Task: estimate the r2SCAN result for Sr replacing Hf neighboring an O-site vacancy in monoclinic hafnium oxide (remark: the host may rearrange around Sr_Hf–v_O(+2); a lower state of Sr_Hf–v_O(+2) may be missing).
Answer: metastable E(2+/+) - E_VBM 0.03 eV

Task: estimate the HSE06 result for C replacing O neighboring C replacing O in monoclinic zirconia (remark: C_O–C_O(+6) may not be converged; a level of C_O–C_O may be missing).
Answer: metastable E(7+/6+) - E_VBM 0.36 eV, metastable E_CBM - E(7+/6+) 4.84 eV, metastable E(6+/5+) - E_VBM 2.42 eV and metastable E_CBM - E(6+/5+) 2.79 eV

Q: What does PBE0 give for C on Al's site next to interstitial H in alpha-Al2O3 (R-3c) (remark: C_Al–H_i(-2) has rearranged away from the named sites)?
A: The metastable E(−/2−) - E_VBM is 6.04 eV.